[PBE] (10-10)-oriented Ga₃ScAl₂N₆ surface in No. 157, d_slab = 9.8 Å: EA = 3.7 eV
[r2SCAN] ordered Mg₀.₈₇₅Zn₀.₁₂₅S in No. 65, point defect Ag(Mg) (site 1 of 4), 1 of 21 replaced: length of lattice vector a = 7.363 angstrom, b-axis lattice constant = 10.34 angstrom, unit-cell edge length c = 7.363 angstrom, ⟨d⟩ from the doped site to its 6 NNs = 2.639 angstrom, ΔV/V (per-atom volumes) = 0.447 %
[LDA] (110)-oriented V₂CB surface in No. 123, d_slab = 8.4 Å: average DOS within approximately ±0.2 eV of the Fermi level = 0.447 states/eV per atom
[PET-OMat-S (machine-learned potential)] GaAl₂As₃ in No. 156, point defect V(As)× (next to 1 Al and 3 Ga), 24-atom supercell, referenced to the pure elements: defect formation enthalpy ΔH_f = 3.1 eV
[HSE06@PBE] Nb₂SeS₃Br₄ in No. 8, two-dimensional (2D) nanosheet, 1-layer slab: theoretical band gap E_g = 2.3 eV
[PBE] (110)-oriented TiTaAl₂ surface in No. 47, d_slab = 9.3 Å: work function Φ = 4.5 eV
[LAK] 1T-SnSe₂ in No. 164, two-dimensional (2D) nanosheet, number of layers: 2: EA = 5.1 eV; vs experiment: SnSe2 (P-3m1): electron affinity 5.18 eV (n-type)
[PET-OMAD-S (machine-learned potential)] Ti₂Zn₃Rh₃ in No. 69 (remark: doubtful: the cell and its end members may not have kept one structure): TiRh₃–TiZn₃ mixing energy (Pm-3m endmembers as reference) = -109.1 meV/atom
[LDA] BeBrCl in No. 46: theoretical band gap E_g = 5.4 eV
[optB88-vdW] NbSiC2 in P63mc, neutral Nb vacancy, 32-atom cell: average DOS within approximately ±0.4 eV of the Fermi level = 0.299 states/eV per atom
[HSE06@PBE] (100)-oriented MgZn₂Te₃ surface in No. 44, d_slab = 4.4 Å: theoretical band gap E_g = 3.4 eV
[PBE] Cd2SeTe in P3m1, (11-20) surface, 9.1 Å film: γ_surf = 0.2 J/m2
[PBE] (110)-oriented CsTlClI surface in No. 99, d_slab = 7.0 Å: γ_surf = 0.1 J/m2
[PBEsol] MgZn₂Cd₃O₆ in No. 8: formation energy from the elements = -1.5 eV per atom
[PBEsol] NaBiF₆ in No. 225, point defect Biᵢ×, 32-atom supercell, referenced to the pure elements: defect formation enthalpy ΔH_f = -3.7 eV
[LDA] GaAl₂N₃ in No. 8, point defect V(Al)× (site 4 of 4), 36-atom host supercell: total spin moment m_s of the cell = 2.999 μ_B, maximum local spin moment = 0.624 μ_B
[SevenNet-l3i5 (machine-learned potential)] ordered PtCuTe₁.₅S₀.₅ in No. 139: atomic volume = 20 Å³/atom
[r2SCAN] (010)-oriented Ta₂W₂Mo surface in No. 8, d_slab = 4.5 Å: average DOS within approximately ±0.2 eV of the Fermi level = 1.187 states/eV per atom
[MACE-MPA-0 (machine-learned potential)] MnCoAs in No. 189: K_0 = 140 GPa
[LDA] BeSnAs₂ in No. 160: length of lattice vector a = 3.923 angstrom, unit-cell edge length c = 19.34 angstrom, D_calc = 5.364 g/cc, avg. NN distance r_NN = 2.355 angstrom, closest atom–atom distance = 2.289 angstrom
[MACE-MPA-0 (machine-learned potential)] Nb₄CNS₂ in No. 164: K_0 = 167 GPa
[mBJ] Al4HfZrO10 in Amm2: m_e* = 4.55 mₑ
[HSE06] (100)-oriented GeSc₂S₄ surface in No. 119, d_slab = 7.8 Å: EA = 3.6 eV
[PBE] (110)-oriented MgTiCu₂ surface in No. 123, d_slab = 8.8 Å (remark: doubtful): spin polarisation in the vicinity of the Fermi level = 7.20 %
[PBE+D3(BJ)] (0001)-oriented Bi-I surface, d_slab = 15.5 Å (remark: doubtful: it includes the strain energy of another functional's geometry): γ_surf = 0.4 J/m2; vs experiment: Bi (phase not stated): mean surface energy 0.501 J/m² (509 to 518 K)
[r2SCAN] (010)-oriented ordered NiP₀.₅As₀.₅ surface in No. 12, d_slab = 7.0 Å (remark: doubtful: it includes the strain energy of another functional's geometry): γ_surf = 1.0 J/m2
[PBEsol] (11-20)-oriented AlB2-type LuB₂ surface, d_slab = 6.4 Å (remark: doubtful): average DOS within approximately ±0.2 eV of the Fermi level = 0.517 states/eV per atom
[PBE] WVS₂Se₂ in No. 187, point defect Bi(Se), 1 of 8 replaced (remark: doubtful: it includes the strain energy of another functional's geometry): substitutional energy = 1.7 eV
[WC] InGaAlAs3 in Pm, neutral As vacancy (site 2 of 6), 24-atom cell, from the pure elements (remark: doubtful: it includes the strain energy of another functional's geometry): defect formation enthalpy ΔH_f = 2.9 eV
[PBE] (110)-oriented Ti₄CN₃ surface in No. 123, d_slab = 6.4 Å: average DOS within approximately ±0.2 eV of the Fermi level = 0.352 states/eV per atom
[PBEsol] ordered InGaMg₀.₅Cd₀.₅O₄ in No. 6: atomic volume = 12 Å³/atom
[PET-OMat-S (machine-learned potential)] (110)-oriented CSi₂ surface in No. 74, d_slab = 11.3 Å: γ_surf = 1.1 J/m2